Simulation summary

Compound  Symmetry  Theory  Remark  Enthalpy of mixing ΔH_mix from the C2/c end members SnSi₂O₆ and GeSi₂O₆ [meV atom⁻¹]
SnGeSi4O12  C2  WC  doubtful: it includes the strain energy of another functional's geometry  7.243